DFT results

Ba2Pt4Sn3Ge (P-4m2); DFT-r2SCAN; volume-specific absorption cross-section σ_abs/V of a small sphere in H₂O (400–700 nm): 29 μm²/μm³; volume-specific absorption cross-section σ_abs/V of a small sphere in H₂O (700–1350 nm): 5.2 μm²/μm³
sodium bismuth tetrafluoride (P4/mmm); DFT-r2SCAN; m_n* parallel to the (001) plane: 0.45 mₑ; electron effective mass m_e* along the c direction: 0.77 mₑ
BaMo3(BO3)4 (C2); r2SCAN+U; antiferromagnetic-to-paramagnetic transition temperature: 39 K; T_MF: 81 K; paramagnetic Curie–Weiss temperature: -46 K; magnon bandwidth: 19 meV; maximum magnon velocity v_max: 5.8 km/s; lowest magnon propagation speed: 2.5 km/s
Ba3Th2HfAs6 (C2/m); r2SCAN+rVV10; ⟨q_Bader⟩(Ba): 1.30 e; ⟨q_Bader⟩(Th): 2.01 e; ⟨q_Bader⟩(Hf): 1.90 e; ⟨q_Bader⟩(As): -1.64 e
K2MgZr2S6 (C2/m); r2SCAN+rVV10; NN Zr–S separation: 2.57 Å; NN Mg–S separation: 2.62 Å; NN K–S separation: 3.13 Å
Ca4Au5Zn3 (Pm); DFT-r2SCAN; bare plasma frequency ω_pl: 4.61 eV; RMS Fermi velocity: 5.89 ×10⁵ m/s; ρ·λ: 14.5 ×10⁻¹⁶ Ω m²; lowest plasma frequency ω_p: 4.09 eV; largest principal plasma frequency: 5.32 eV; ρ_0λ along the best axis: 11.5 ×10⁻¹⁶ Ω m²
Tl2MnI2Br4 (C2/m); r2SCAN+U+rVV10; barycentre of the filled part of the I 5p band referenced to the Fermi energy: -1.59 eV; number of electrons in occupied 4p states per Br atom: 5.4; barycentre of the filled part of the Br 4p band referenced to the Fermi energy: -2.34 eV
SrLa2Zn6 (P6/mmm); DFT-r2SCAN; formation energy from the elements: -0.32 eV/atom